First-principles data

Task: estimate the MACE-MPA-0 (machine-learned potential) result for Nb4MnRu (space group Amm2).
Answer: configurational energy (Pmmn ordering taken as zero) 4.211 meV per atom

Task: estimate the rev-vdW-DF2 result for β-PbO (space group Pbcm).
Answer: median photon energy hν for optical transitions 4.649 eV

Q: What does WC give for FeCoF6 (space group R-3) (remark: doubtful: it includes the strain energy of another functional's geometry)?
A: The enthalpy of formation is -2.0 eV atom⁻¹.

Task: estimate the r2SCAN-L result for FeCo2PtN (space group P4/mmm) (ε_biax = -2% in the (001) plane).
Answer: electronic density of states near the Fermi level (within about 0.2 eV) 0.598 states/eV per atom, spin polarization near EF -54.93 % and largest atomic spin magnetic moment 2.749 μB

Q: What does optB86b-vdW give for FeCoB2 (space group Amm2)?
A: The net magnetization is 0.2 μB per atom.

Q: What does r2SCAN give for Li2YScS4 (space group P2/m)?
A: The theoretical band gap is 2.1 eV.

Task: estimate the r2SCAN+rVV10 result for Zr3SnSe2Te6 (space group P2/m).
Answer: V/N 31 Å³/atom

Task: estimate the PBEsol result for VReFe4 (space group F-43m).
Answer: bulk modulus 283 GPa